Calculated properties

RPBE on rescaled r2SCAN geometries predicts that a free-standing 0.83 nm thick (10-10) film of Al3Ir (P63/mmc) (7 atomic layers, both faces Al-terminated, 300 K, current along [0001]) (remark: not checked against measurements) has a ballistic conductance per width of 1.79 G₀/nm, a ballistic conductance per cross-sectional area of 0.164 ×10¹⁵ S/m², a ratio to the bulk's ballistic conductance per area of 0.436 and a ratio to the bulk's conductivity (at the same constant relaxation time) of 0.264.